Formula, Symmetry, System, Theory, Remark, IP [eV]
CdSn7O8, No. 25, "freestanding sheet, 1 layer", DFT (LDA), doubtful, 5.2
MgAg2SiS4(1 0 0) surface, No. 121, 11.0 Å film, DFT-r2SCAN, -, 6.5
InGaSeTe, No. 156, "freestanding sheet, 1 layer", DFT (LDA), doubtful, 5.5
Rb2HfCl6, -, "(10-11)-oriented slab, about 12 Å thick ({111} on the underlying cubic axes), with Tl for the outermost Rb", DFT-PBEsol, -, 7.4
YScIn2N4(0 1 0) surface, No. 11, 5.0 Å film, DFT-PBEsol, -, 4.0
Ga4Se3S, No. 8, "freestanding sheet, 2 layers", DFT (LDA), doubtful, 5.8
Pb2CdSSe2, Imm2, "(010) surface, 8.9 Å film", HSE12s, -, 4.7
MgZnO2(1 0 0) surface, No. 59, 9.0 Å film, DFT-PBEsol, -, 4.9
CuAsSe2, No. 62, "freestanding sheet, 1 layer", HSE12s+SOC, -, 4.9
Ge2Si2C(0 1 0) surface, No. 8, 7.2 Å film, DFT (LDA), -, 5.0
WMo2SSe5, No. 8, "freestanding sheet, 2 layers", HSE06+D3, doubtful, 5.8
AgNbSe3(1 0 0) surface, No. 63, 3.5 Å film, DFT-r2SCAN, -, 6.0
K2NiF6(1 1 0) surface, No. 225, 8.6 Å film, DFT-PBEsol, -, 7.9
Pt3SeS5, -, "Sb_Pt (next to 6 S) in a sheet, 1 in 9", DFT-PBEsol, doubtful, 4.6
Ba2Ag2AsSb, P-6m2, "(11-20) surface, 4.7 Å film", r2SCAN+D3(BJ)-ATM, -, 3.6
tetragonal scheelite BiVO4(1 0 1) surface, No. 88, 4.7 Å film, DFT (LDA), -, 6.9